Computed values

compound & system & theory & remark & O 1s core-level binding energy shift relative to the O average in the defect-free film [eV] \\
\hline
amorphous InGaZnO4 & O atom (neighbours Ga at 1.89 Å (which has 4 O), Zn at 2.06 Å (4 O), Zn at 2.08 Å (3 O), In at 2.17 Å (5 O); 2.83 Å from the defect) at interstitial H (charge -1; as H on metal; nearest metals Zn at 1.6 Å, Zn at 1.7 Å, Zn at 3.0 Å, Ga at 3.1 Å and Zn at 3.2 Å) & r2SCAN ΔSCF & not checked against measurements; a learned potential made the glass; usually not the lowest form at this charge; without the cell's charged background, about 0.2 eV higher per unit of positive charge & 0.29 \\